According to r2SCAN meta-GGA, phosphorus trapped by the silicon vacancy in TaSi₂ (P6₂22) (P coordinated by 5 Ta and 7 Si) has a shortest P-Ta distance of 2.56 Å, a shortest P-Si distance of 2.58 Å and a distance of P from the nearest ideal Si site (a vacated one) of 0.04 Å.
At the r2SCAN+rVV10 level, the band of the rock of CH3 bonded to C (mixed with the rock of CH3 bonded to N; the higher in wavenumber of 2 such; 2 modes per cell) at the reacting site before the step N-Hf(NH2)(NEtMe)2* + NH3 → N-Hf(NH2)2(NEtMe)* + HNEtMe (earlier: Hf(NEtMe)4 binds at N-H and loses NEtMe as HNEtMe, then NH3 replaces the grafted group's NEtMe with NH2, releasing HNEtMe) on β-Si₃N₄(0001) functionalized with NH₂ at 6.0/nm² and NH at 6.0/nm² (1.5 nm² per periodic cell) (remark: such values missed their lab check in r2SCAN+rVV10) shows a harmonic wavenumber (intensity-weighted mean) of 1090 cm-1.
According to HSE06 hybrid DFT, Nb_Hf–La_Hf in baddeleyite-type HfO₂ (charge -1, spin 1/2, about C1 symmetry, nucleus: O with 3 Hf at 2.07 to 2.32 Å, 1 Nb at 2.27 Å and 1 O at 2.37 Å, 2.27 Å from the atom with the most spin) (remark: the sign means little, as η is near 1) has a quadrupole coupling eQVzz/h of ¹⁷O of 1.33 MHz and a field-gradient asymmetry η of 0.90.
According to r2SCAN meta-GGA, an O atom (bonded to 4 In at 2.06 to 2.31 Å) in amorphous In₂O₃ (a-In₂O₃) (pristine structure from quench run 6) (remark: such values missed their lab check; a learned potential made the glass) has a quadrupole coupling C_Q of ¹⁷O of 3.41 MHz and a field-gradient asymmetry η of 0.10.
According to LAK on r2SCAN geometries, an O atom (bonded to 2 In and 1 Zn; 2.88 Å from the defect) at two interstitial H from a split H2 (charge 0; as one H on metal and a hydroxyl; the metals nearest to either H are Zn at 1.6 Å, Zn at 2.5 Å, In at 2.6 Å, In at 2.6 Å and In at 2.8 Å) in amorphous In-Ga-Zn oxide (In:Ga:Zn = 1:1:2) (remark: such values missed their lab check; a learned potential made the glass) has a quadrupole coupling C_Q of ¹⁷O of 5.75 MHz.
According to PBE0-D3(BJ)//ωB97X-D3(BJ), the gas-phase abstraction IrH(CO)4 + Cl → Ir(CO)4 + HCl (remark: the same calculation in ωB97M-V missed its lab check on transition metals' reaction enthalpies; strong spin-orbit coupling is left out) has a reaction enthalpy at 298 K of -131.6 kJ/mol.
According to r2SCAN+rVV10, the band of the Si-H stretch of SiH3 bonded to Ge (one mode per cell) at the reacting site after the step Si2H6(g) → SiH3* + SiH3* (at two bonded surface atoms (bare Si and bare Ge)) on otherwise H-covered Si(110) (1.3 nm² cell) (remark: the product may have lower forms) has a harmonic wavenumber of 2248 cm-1, an anharmonic wavenumber (Morse estimate) of 2171 cm-1 and a harmonic wavenumber with D in place of H of 1621 cm-1.
At the r2SCAN-D4//ωB97X-D3(BJ) level, the gas-phase reaction Hf(CH3O)(MeCp)2(CH3) + cyclo[OSiH2OSiH2OSiH2] → Hf(OSiH2OSiH2OSiH2CH3)(CH3O)(MeCp)2 (second reactant: a molecular model of a siloxane ring of three Si; surface modeled: silica) (remark: not checked against measurements) shows a reaction enthalpy at 298 K of -105.7 kJ/mol.